monoclinic HfSn3O8 (P2/m, no. 10) by DFT (PBEsol) -> formation energy from the elements -2.24 eV atom⁻¹
Al5GaTe3Se3, sheet by DFT (r2SCAN) -> formation energy from the elements -0.62 eV atom⁻¹
monoclinic ordered Zr0.5Ti0.5Si0.5Ge0.5 (P21/m, no. 11) by DFT (PBEsol) -> formation energy from the elements -0.84 eV atom⁻¹
orthorhombic PdNiGeSi (Pmc21, no. 26) by DFT (PBE) -> formation energy from the elements -0.41 eV atom⁻¹
monoclinic SnSi2CGe2 (Cm, no. 8) by DFT (r2SCAN) -> formation energy from the elements 0.35 eV atom⁻¹
tetragonal Ti3Pt3Ge2Si (I-4m2, no. 119) by PET-OMat-S+D3(BJ) (machine-learned potential) -> formation energy from the elements -0.88 eV atom⁻¹
Ti2AgCu (P4mm) by PET-OMAD-S (machine-learned potential) -> formation energy from the elements -0.10 eV atom⁻¹
theta-Al2O3 (C2/m) by DFT-LDA (remark: doubtful: it includes the strain energy of another functional's geometry) -> formation energy from the elements -3.35 eV atom⁻¹; vs experiment: Al2O3 (α-corundum, R-3c): formation enthalpy -1675.3 kJ/mol (298 K)
C15 LaPt2 (Fd-3m, no. 227) by DFT (PBEsol) -> formation energy from the elements -1.05 eV atom⁻¹
orthorhombic LaSc2S3 (Immm, no. 71) by SCAN (remark: doubtful: it includes the strain energy of another functional's geometry) -> formation energy from the elements -2.14 eV atom⁻¹
NbMoN2 (Pmm2) by DFT (PBEsol) -> formation energy from the elements -0.97 eV atom⁻¹
monoclinic PdTaNbS6 (Cm, no. 8), nanosheet, 1L by PET-MAD-S 1.6 (machine-learned potential) (remark: doubtful: it includes the strain energy of another functional's geometry) -> formation energy from the elements -0.98 eV atom⁻¹